Computed values

tetragonal rutile tin dioxide, (Ta(Sn)–N(O)) defect complex, lowest-energy configuration for each charge state | r²SCAN (remark: the pair may not be bound; the supercell may bias an open shell's anisotropy; not checked against measurements) | lowest principal elastic dipole moment at charge +1 and E_F = E_v (positive sign: defect expands the lattice): -1.1 eV | intermediate principal double-force moment of the defect (elastic dipole, positive = expansive), charge +1, Fermi level at the top of the valence band: 1.2 eV | highest elastic dipole principal value for the defect with charge +1, Fermi level at the top of the valence band (expansion positive): 2.2 eV
HfZrO4 (space group Pc), F on O's site next to Ta on Hf's site, an ordered alloy, in its lowest form at each charge | HSE06 (remark: the pair may not be bound; not checked against measurements) | lowest principal elastic dipole moment at charge +2 and E_F = E_v (positive sign: defect expands the lattice): -7.3 eV | intermediate principal double-force moment of the defect (elastic dipole, positive = expansive), charge +2, Fermi level at the top of the valence band: -2.5 eV | highest elastic dipole principal value for the defect with charge +2, Fermi level at the top of the valence band (expansion positive): 4.0 eV
ZnTe (space group F-43m), interstitial F, in the lowest form on its migration path | GGA-PBEsol (remark: not checked against measurements) | lowest principal elastic dipole moment at charge -1 and E_F = E_v (positive sign: defect expands the lattice): 0.3 eV | intermediate principal double-force moment of the defect (elastic dipole, positive = expansive), charge -1, Fermi level at the top of the valence band: 0.3 eV | highest elastic dipole principal value for the defect with charge -1, Fermi level at the top of the valence band (expansion positive): 1.2 eV